Simulation summary

LaYNi₂C₄ (Pmm2, #25), SL with (m, n) = (1, 1) by DFT (LDA) (remark: doubtful: it includes the strain energy of another functional's geometry) -> formation energy -0.31 eV/atom
ScBiSe₂Te, 2D slab, 0°-stacked bilayer with Te directly above non-interfacial Se by PET-OMAD-S+D3(BJ) (machine-learned potential) -> binding energy of the two layers 0.740 J/m²
RuIrCo (P3m1, #156) by DFT (LDA) (remark: doubtful) -> magnetic moment 0.29 μB/atom
Ni₂PtSi (Pmm2, #25) by DFT (PBE) -> volume 12.3 Å³/atom
Cd₂Hg₂SeSTe₂ (Pmm2, #25), SL with (m, n) = (1, 1) by Stillinger-Weber (force field) -> shear modulus (Hill average) 20.39 GPa, Young's modulus (Hill average) 53.60 GPa
HgZnSeS (P3m1, #156) by DFT (r2SCAN) -> computed band gap 0.65 eV
MoS2, sheet by DFT (r2SCAN) -> ionization potential 6.10 eV
MoSeTe, 2D slab, double layer, interlayer rotation 180°, Te at the Mo top site by PBE+D3(BJ) -> lattice constant a 3.383 Å, mean distance to the nearest neighbour 2.595 Å, height between the outermost atoms 10.10 Å, spacing of the two layers' centres 6.603 Å